Calculated properties

## melt-quenched amorphous InGaZnO$_4$ (quench rate 3 K/ps), O atom (neighbours Ga at 1.93 Å (which has 4 O), Ga at 1.98 Å (5 O), Zn at 2.06 Å (4 O), In at 2.33 Å (6 O); 2.44 Å from the defect) at an O vacancy (charge 0; the missing O was bonded to 1 In, 1 Ga and 2 Zn; nearest metals Zn at 1.4 Å, Zn at 1.7 Å, In at 2.3 Å, Ga at 2.7 Å and Ga at 3.1 Å)
LAK with a full core hole on r2SCAN geometries results
remark: such values missed their lab check; a learned potential made the glass; includes a lasting rearrangement of the glass
O K-edge absorption onset shift relative to the same atom without the defect: -0.14 eV
O K-edge XANES centroid shift (same atom, with defect minus without): -0.30 eV